PBE gives orthorhombic Sr₂CuF₆ in Cmce a largest atomic moment of 0.70 μB, a magnetisation of 0.08 T and a lead of parallel spins over the best other order of 0.0 meV per magnetic atom.

PBE gives Nb4Ni5Ga4 in P-43m a density of 7.94 g/cm³, a cohesive energy of 5.11 eV/atom and a states at Fermi level of 0.39 per eV per atom.

r2SCAN gives trigonal Y₂AuZn₂Sn in P3m1 a formation energy of -0.69 eV per atom.

r2SCAN predicts that K2NiF4-type Ca₂GeO₄ in I4/mmm has a calculated band gap of 4.03 eV.

r2SCAN+U gives orthorhombic AgCrF₅ in Pmmm a largest atomic moment of 2.37 μB, a magnetisation of 0.00 T, a size of the spin polarisation at Fermi level of 0.0 % and a lead of parallel spins over the best other order of -46.4 meV per magnetic atom.

r2SCAN+rVV10 predicts that Eu2GeS4 in P21/m has a density of 4.91 g/cm³, an energy above competing phases of 67 meV/atom and a cohesive energy of 4.58 eV/atom. Experiment gives it a density of 4.8 g/cm³ (Sr2GeS4 type, X-ray density).

r2SCAN+rVV10 gives orthorhombic NiMnSe₂ in Pmma a formation energy of -0.61 eV per atom.

r2SCAN+rVV10 predicts that orthorhombic TiSi₂S₄Cl₃ in Imma has a volume of 25.0 Å³ per atom.

r2SCAN gives tetragonal LiSr₂IrO₆ in I4/m a density of 6.47 g/cm³, a cohesive energy of 4.95 eV/atom and a states at Fermi level of 0.39 per eV per atom.

PBE predicts that monoclinic BaB₂OF₆ in C2/c has a calculated least direct gap of 6.60 eV.

r2SCAN predicts that rhombohedral Sc₂S₃ in R3 (nonmagnetic calculation) has a volume of 21.6 Å³ per atom.

r2SCAN+U gives tetragonal FeOsO₄ in P-42₁m a volume of 10.7 Å³ per atom.

r2SCAN+rVV10 predicts that Li2SO4·H2O in P21 has a magnetic moment of 0.00 μB per atom.

HSE06 predicts that elpasolite Na₂LiAlH₆ has a calculated band gap of 3.79 eV.

r2SCAN predicts that GdVO4 in I41/amd has a density of 5.48 g/cm³, an energy above competing phases of -212 meV/atom and a cohesive energy of 6.59 eV/atom. In experiments on GdVO4 (I41/amd), the density is 5.48 g/cm³ (zircon, single crystal).

r2SCAN gives orthorhombic V₂GaB₂ in Pmmn a calculated band gap of 0.00 eV.

r2SCAN predicts that orthorhombic Cs₂CoH₅ in Fmm2 has a density of 3.18 g/cm³ and a cohesive energy of 2.28 eV/atom.

PBE gives rhombohedral Ni₃C a density of 7.89 g/cm³, an energy above competing phases of 58 meV/atom, a cohesive energy of 5.48 eV/atom and a states at Fermi level of 0.73 per eV per atom. In experiments on Ni3C (trigonal, R-3c), the density is 7.957 g/cm³.

PBE predicts that tetragonal NdCo₄B₄ in P4₂/n has a formation energy of -0.47 eV per atom.

PBE predicts that hexagonal ZnMoO₄ in P6₃mc has a density of 2.38 g/cm³, an energy above competing phases of -39 meV/atom and a cohesive energy of 5.17 eV/atom. In experiments on ZnMoO4 (P-1), the density is 4.34 g/cm³.

HSE06 gives rhombohedral AgTa(BO₃)₂ in R-3 a calculated band gap of 4.71 eV.

r2SCAN predicts that LuCu4In in F-43m has a density of 10.07 g/cm³, a cohesive energy of 4.03 eV/atom and a states at Fermi level of 0.086 per eV per atom.

HSE06 gives monoclinic Si₂O₃ClF in Pc a calculated least direct gap of 7.47 eV.

r2SCAN+rVV10 predicts that monoclinic BaCaSbF in P2₁/c (nonmagnetic calculation) has a volume of 29.4 Å³ per atom.